Q: What does LDA give for a sheet of PtPBr (P3m1) (5 layers) (remark: doubtful)?
A: The electron affinity (EA) is 4.90 eV.

Q: What does GGA-PBEsol give for the (0 1 0) surface plane of orthorhombic MgGeN2 (thickness t = 9.9 Å)?
A: The electron affinity (EA) is 3.36 eV.

Q: What does HSEsol give for a free-standing 2D crystal of BiSbSe3 (R3m, No. 160) (thickness 1 layer) (remark: doubtful)?
A: The electron affinity (EA) is 4.96 eV.

Task: estimate the LDA result for a free-standing 2D crystal of rhombohedral MoS2 (2 monolayers) (remark: doubtful).
Answer: electron affinity (EA) 4.42 eV
Experimentally, MoS2 (P63/mmc) has an electron affinity of 4 eV.